Simulation summary

crystal, case, functional, d_avg of the bonds involved in the stretching mode [Å]
"SiO₂(101) (α-cristobalite, 4.9 single silanols/nm²)", "band of the Si-O stretch of O bonded to Hf and Si (mixed with the Hf-O stretch of O bonded to Hf and Si; one mode per cell) at the reacting site before the step O-HfI3* + H2O → O-HfI2(OH)* + HI (earlier: HfI4 binds at O-H and loses I as HI), simulation cell of 1.6 nm²", GGA-PBEsol, 1.632